| Crystal | Space group | Functional | Result |
|---|---|---|---|
| Na2NiIO6 | C2/m | r²SCAN | magnetic moment 0.3 Bohr magnetons per atom |
| DyRhIn | P-62m | r²SCAN | ε″ (interband, 0.5 eV) 102; ε″ (interband, 0.75 eV) 68; ε″ (interband, 1 eV) 34; ε″ (interband, 1.25 eV) 27; ε″ (interband, 1.5 eV) 18; ε″ (interband, 2 eV) 14 |